Simulation summary

[HISS] dhcp iron(I) hydride (space group P6₃/mmc) (remark: doubtful: the run may have ended in a false, metastable or unconverged electronic or spin state): density of states within about 0.2 eV of the Fermi energy = 0.161 states/eV per atom, spin polarization near E_F = -52.21 %, maximum local spin moment = 2.941 μ_B
[r²SCAN] (100) ScAu₈Ag₂ surface (space group C2/m), 7.1 Å thick layer (remark: doubtful): density of states within about 0.2 eV of the Fermi energy = 0.332 states/eV per atom
[optB86b-vdW] (100) LaNiCuAl₂ surface (space group P4/nmm), 6.3 Å thick layer: density of states within about 0.2 eV of the Fermi energy = 0.858 states/eV per atom
[LDA] Hf₂Ti₂Se₅Te₃ (space group Pm), nanosheet, 3 ML: density of states within about 0.2 eV of the Fermi energy = 0.322 states/eV per atom
[PBEsol] (001) VMo₂ surface (space group Cmcm), 13.0 Å thick layer: density of states within about 0.2 eV of the Fermi energy = 0.787 states/eV per atom
[optB88-vdW] (100) CaPdPtGe₂ surface (space group I-4m2), 6.4 Å thick layer: density of states within about 0.2 eV of the Fermi energy = 0.423 states/eV per atom
[HSE06] Ni3Al2 (space group Fdd2): density of states within about 0.2 eV of the Fermi energy = 0.347 states/eV per atom
[r²SCAN] (100) AlSnS₂ surface (space group I4/mcm), 11.7 Å thick layer (remark: doubtful): density of states within about 0.2 eV of the Fermi energy = 0.210 states/eV per atom
[HISS+SOC] (100) Rh₂In₂Sn surface (space group P4/mbm), 7.1 Å thick layer: density of states within about 0.2 eV of the Fermi energy = 0.447 states/eV per atom
[PBEsol] (10-11) W₇Co₆ surface (space group R-3m), 8.1 Å thick layer: density of states within about 0.2 eV of the Fermi energy = 1.134 states/eV per atom
[r²SCAN] (10-11) Co₂Cu₂Al surface (space group R-3m), 4.4 Å thick layer: density of states within about 0.2 eV of the Fermi energy = 0.530 states/eV per atom, spin polarization near E_F = -37.61 %, maximum local spin moment = 1.908 μ_B
[LDA] (001) In₆GaSn₂ surface (space group C2/m), 10.1 Å thick layer: density of states within about 0.2 eV of the Fermi energy = 0.357 states/eV per atom
[r²SCAN] Zr2VSi2 (space group P4/mbm), (100) surface, 13.3 Å film: density of states within about 0.2 eV of the Fermi energy = 0.518 states/eV per atom, spin polarization near E_F = -51.33 %, maximum local spin moment = 2.273 μ_B
[PBEsol] (110) HfTi₂C₂N surface (space group I4mm), 8.8 Å thick layer: density of states within about 0.2 eV of the Fermi energy = 0.238 states/eV per atom
[r²SCAN] ScTiIr (space group P-62m), (10-10) surface, 9.4 Å film: density of states within about 0.2 eV of the Fermi energy = 1.117 states/eV per atom
[PBEsol] VSnS4 (space group P21/c), (001) surface, 9.3 Å film: density of states within about 0.2 eV of the Fermi energy = 0.373 states/eV per atom, spin polarization near E_F = 14.05 %, maximum local spin moment = 1.574 μ_B